Calculated properties

RbNb(PO$_{4}$)$_{2}$ (space group C2/m), element: Rb
functional: a learned potential, harmonic, on a structure that the potential relaxed and DFT didn't
wavenumber of the lowest-lying q = 0 optical phonon computed with an ML potential (negative for an unstable mode): 48 cm⁻¹
maximum phonon frequency at Γ from a machine-learned interatomic potential (no NAC): 1310 cm⁻¹
MLIP-predicted frequency of the softest cell-doubling mode (negative for an unstable mode): -25 cm⁻¹
most negative phonon frequency (MLIP, 0 if no imaginary modes): -25 cm⁻¹
highest phonon frequency from a machine-learned interatomic potential: 1311 cm⁻¹

CdGa$_{4}$Sb$_{4}$Se (space group R3m)
functional: a fit to the RPA's screening (on r2SCAN's bands)
range-separation parameter μ: 1.14 Å⁻¹